Calculated properties

Formula & Case & Method & Remark & Result \\
\hline
amorphous SiO2 with 4.1 OH per nm² & band of the O-H stretch of hydrogen-bonded OH bonded to Si (the higher in wavenumber of 2 such; one mode per cell) at the reacting site after the step O-H* + SiH3(NiPr2) → O-SiH3* + HNiPr2, 1.5 nm² cell & PBEsol & not checked against measurements; one small patch, and a learned potential made the glass; the product may have lower forms & integrated IR absorption intensity per cell, polarised along the surface normal 15 km/mol \\
otherwise hydrogen-saturated 2×1 silicon (001) surface & band of the rock of SnH3 bonded to Ge (2 modes per cell) at the reacting site after the step SnH4(g) → SnH3* + H* (at the two atoms of one dimer (bare Ge and bare Ge)), cell area 2.4 nm² & r²SCAN+rVV10 & not checked against measurements; this method's intensities are noisy on Si and Ge, and weak ones by twofold or more; the product may have lower forms & integrated IR absorption intensity per cell, polarised along the surface normal 2.1 km/mol \\
β-Si3N4(0001) with NH2 and NH coverages of 6.0 and 6.0 nm⁻² & band of the free N-H stretch of hydrogen-bonded NH2 bonded to Hf and Si (one mode per cell) at the reacting site after the step N-H* + Hf(OMe)4 → N-Hf(OMe)3* + MeOH, cell area 1.5 nm² & PBEsol & not checked against measurements; the product may have lower forms; rough, from few k-points & IIR per cell (in-plane, x + y) 29 km/mol \\